LDA run on GaAl2B2N5 [Cm], +5.4% shear, axes [001] and [010] finished: theoretical E_gap = 2.92 eV
HSE06 run on lead zinc sulfide (PbZnS2) [Pmn21], pressurized to 4 GPa finished: theoretical E_gap = 1.62 eV
r²SCAN run on AlB2-type chromium diboride [P6/mmm], +2.25% (11-20) biaxial strain finished: theoretical E_gap = 0.00 eV [lab value: unstrained CrB2 (P6/mmm): band gap = 0 eV (a metal, no gap)]
GGA-PBEsol run on LiBa2TiO6 [Fm-3m], on the lattice of LiBa2RuO6 finished: theoretical E_gap = 0.00 eV
LDA run on Mg2Hg3Se3Te2 [R3m], +3% biaxial strain in the (0001) plane finished: theoretical E_gap = 0.00 eV
HSE06 run on K2ZnGeCl6 [R3] (remark: doubtful: two programs disagree under PBEsol) finished: theoretical E_gap = 4.86 eV
LDA run on In2SeS [P2/m] (remark: doubtful: it relaxed to a cell whose proportions differ from the given one's by over 8%) finished: theoretical E_gap = 0.28 eV
TM run on Sr8RuIr3 [Pm-3m], +2% uniaxial strain along [111] finished: theoretical E_gap = 0.00 eV